First-principles data

formula, system, functional, remark, result
fluorine substituting for oxygen in amorphous indium gallium zinc oxide (In:Ga:Zn = 2:3:1), "O site, d(Ga–O) = 1.86, 1.87 Å and d(In–O) = 2.30 Å in the defect-free cell", HISS, a learned potential made the glass; not checked against measurements; one site in one model, "reaction energy for filling the oxygen vacancy with ½F2 (charge state 0 → +1, Fermi level at the CBM, negative if favorable) -4.40 eV; reaction energy for filling the oxygen vacancy with ½F2 (charge state +2 → +1, Fermi level at the CBM, negative if favorable) -5.36 eV"
chlorine substituting for oxygen in amorphous indium gallium zinc oxide (In:Ga:Zn = 10:1:1), "O site originally coordinated by Zn (1.97 Å), two In (2.13 and 2.21 Å) and Ga (2.15 Å)", DD-PBE0, a learned potential made the glass; not checked against measurements; one site in one model, "reaction energy for filling the oxygen vacancy with ½Cl2 (charge state +2 → +1, Fermi level at the CBM, negative if favorable) -1.68 eV"
amorphous Ga2O3 with one O atom replaced by F, "on a threefold-coordinated O site with Ga neighbors at 1.83, 1.90 and 1.93 Å in the pristine host", DD-PBE0, a learned potential made the glass; not checked against measurements; one site in one model, "reaction energy for filling the oxygen vacancy with ½F2 (charge state 0 → +1, Fermi level at the CBM, negative if favorable) -3.12 eV; reaction energy for filling the oxygen vacancy with ½F2 (charge state +2 → +1, Fermi level at the CBM, negative if favorable) -6.20 eV"
F_O defect in a-In-Ga-O (In/Ga = 3/1), "O site with d(O–Ga) = 2.01 Å and d(O–In) = 2.07, 2.08, 2.28 Å in the defect-free cell", r²SCAN, a learned potential made the glass; not checked against measurements; one site in one model, "reaction energy for filling the oxygen vacancy with ½F2 (charge state 0 → +1, Fermi level at the CBM, negative if favorable) -4.26 eV; reaction energy for filling the oxygen vacancy with ½F2 (charge state +2 → +1, Fermi level at the CBM, negative if favorable) -3.44 eV"